crystal, space group, system, method, result
monoclinic ZrO2, -, "H–C defect pair (H_i–C_O), q = +1, 3-coordinate O site, point group C1", HSE06 at r²SCAN's lattice, bond length H-C (at the defect) 1.091 Å
4H-SiC, -, "H at an interstitial site, polytype 4H, total charge Q = +1, local symmetry Cs", RPBE at r²SCAN's lattice, bond length H-C (at the defect) 1.124 Å
C, Fd-3m, "H–vacancy defect pair (H_i–V_C), C3v-symmetric defect, net charge -1", r2SCAN, bond length H-C (at the defect) 1.073 Å; net spin moment 2 μB
2H-WS2, -, "H–C defect pair (H_i–C_S), 2H polytype, lattice parameters from experiment, C3v defect in the -1 charge state", RPBE, bond length H-C (at the defect) 1.092 Å
alpha-Al2O3, -, "H–C defect pair (H_i–C_O), C1 geometry, q = 0", HSE06 at r²SCAN's lattice, bond length H-C (at the defect) 1.086 Å
Si2N2O, Cmc21, "C on N's site next to interstitial H, charge 0, C1 symmetry", RPBE at r²SCAN's lattice, bond length H-C (at the defect) 1.106 Å
c-In2O3, -, "H–C defect pair (H_i–C_O), C1 geometry, q = -1", PBEsol at r²SCAN's lattice, bond length H-C (at the defect) 1.111 Å